Computed values

Q: What does DFT-r2SCAN give for rhenium pentoxide in P6/mmm?
A: The atomic volume is 19.4 Å³/atom.

Q: What does DFT-r2SCAN give for Sc4B3C in R-3m?
A: The rms Fermi velocity is 3.08 10⁵ m/s and the ω_p,mid/ω_p,min is 6.6.

Task: estimate the DFT-HSE06 result for LuTiNbO6 in R3.
Answer: ε_s 33.7

Q: What does r²SCAN+rVV10 give for magnesium indium selenide in Imma?
A: The electron effective mass for density of states calculations is 0.08 m_0, the minimum directional electron effective mass is 0.08 m_0, the electron effective mass in the heaviest direction is 0.10 m_0, the energy separation to the next conduction band at the CBM is 0.57 eV, the hole density-of-states effective mass is 7.00 m_0 and the smallest principal effective mass of holes is 0.96 m_0.

Q: What does the learned potential PET-MAD, at its own relaxed structure and not DFT's give for NaAg2Ca3O6 in Cm?
A: The MLIP-relaxed volume is 13.52 Å³/atom, the formation energy from a machine learning potential at its own optimized geometries is -1.880 eV atom⁻¹ and the energy relative to competing phases from a machine-learning potential at its own optimized geometries is 49 meV per atom.

Q: What does the Bethe-Salpeter equation (on r²SCAN's bands, from HSE06's gap) give for vanadium dioxide fluoride in P1 (gap: HSE06)?
A: The first bright exciton energy (based on the HSE06 gap) is 2.28 eV.

Task: estimate the DFT-HSE06 result for potassium hexafluoroyttrate in Fm-3m.
Answer: calculated energy band gap 7.96 eV

Task: estimate the DFT-r2SCAN result for Th2RuGe2 in C2/m.
Answer: total magnetic moment per atom 0.00 μB per atom

Q: What does the Bethe-Salpeter equation (on r²SCAN's bands) give for KAcS2 in P6_3/mmc?
A: The lowest singlet exciton binding energy from the Bethe–Salpeter equation is 0.495 eV, the first bright exciton energy above S_1 is 104 meV, the splitting between the lowest singlet and the first non-dark singlet is 104 meV and the E(S_1) − E(T_1) is 99.5 meV.

Task: estimate the DFT-HSE06 result for Sr2ScTaO6 in P21/c.
Answer: calculated energy band gap 5.12 eV

Task: estimate the r²SCAN+rVV10 result for CsBaSb in P6_3/mmc.
Answer: formation enthalpy -1.02 eV atom⁻¹

Q: What does DFT-r2SCAN give for RbLuF4 in Pmma?
A: The total magnetic moment per atom is 0.00 μB per atom.

Q: What does HSE06+D3 give for KGeIO6 in P312?
A: The total magnetic moment per atom is 0.00 μB per atom.

Q: What does DFT-r2SCAN give for cinnabar (HgS) in P3221?
A: The total magnetic moment per atom is 0.00 μB per atom.

Q: What does r²SCAN+rVV10 give for BaMgSiH in P4/nmm?
A: The formation enthalpy is -0.37 eV atom⁻¹.

Q: What does r²SCAN+rVV10 give for cadmium hexafluorozirconate in R-3 (remark: without LO-TO splitting)?
A: The maximum zone-center phonon frequency (no LO-TO splitting) is 613 cm-1.